Calculated properties

crystal; case; functional; remark; adsorption energy for molecular (undissociated) adsorption, negative if favorable [eV]
amorphous SiO2 with 4.1×10¹⁴ OH/cm²; (dimethylamino)trimethylsilane adsorbed, 1.45 nm² surface unit cell; r²SCAN+rVV10; "not checked against measurements; one patch of a glass that a learned potential made; the slab has a lower form"; -1.08
clean W(110) surface; "HfCl4 adsorbed on a full inhibitor layer of butyltrihydroxysilane (bound by Si(nBu)(OH)3 → SiC4H11O3* + ½ H2; 5.4 per nm²), 1.48 nm² surface unit cell"; r²SCAN+rVV10; not checked against measurements; -0.38
bare Ru(0001); "AlCl3 adsorbed on a full inhibitor layer of aniline (bound by aniline → C6H6N* + ½ H2; 1.9 per nm²), less one molecule per cell,, 1.57 nm² cell"; r²SCAN+rVV10; not checked against measurements; -2.82
β-Si3N4(0001) with 6.0 OH and 6.0 NH per nm²; (dimethylamino)trimethylsilane adsorbed, 1.50 nm² cell; optB88-vdW//r²SCAN+rVV10; "not checked against measurements; the slab has a lower form"; -1.10
amorphous Al2O3 with 7.2×10¹⁴ OH/cm²; "Mo(CO)6 adsorbed on a full inhibitor layer of 2,2,6,6-tetramethyl-3,5-heptanedione (enol) (bound by Hthd + OH* → C11H19O2* + H2O; 1.8 per nm²), 1.11 nm² surface unit cell"; ωB97M-V//r²SCAN+rVV10; "not checked against measurements; one patch of a glass that a learned potential made; the slab has a lower form"; -0.47
TiN(100) (clean surface); "tricarbonyl(2,3-dimethylbutadiene)ruthenium adsorbed on a full inhibitor layer of butanal (bound by butanal → C4H7O* + ½ H2; 5.6 per nm²), 1.78 nm² surface unit cell"; optB88-vdW//r²SCAN+rVV10; not checked against measurements; -0.87
bare Cu(111); "bis(ethylcyclopentadienyl)ruthenium adsorbed on a full inhibitor layer of 1-octanethiol (bound by OctSH → C8H17S* + ½ H2; 6.1 per nm²), less one molecule per cell,, 1.48 nm² cell"; optB88-vdW//r²SCAN+rVV10; not checked against measurements; -0.88
amorphous HfO2 with 6.7×10¹⁴ OH/cm²; "MoO2Cl2 adsorbed on a full inhibitor layer of aniline (bound by aniline + OH* → C6H6N* + H2O; 4.2 per nm²), less one molecule per cell,, 1.19 nm² surface unit cell"; optB88-vdW//r²SCAN+rVV10; "not checked against measurements; includes a rearrangement of the surface; one patch of a glass that a learned potential made; the adsorbed precursor has a lower state, perhaps behind a barrier"; -1.14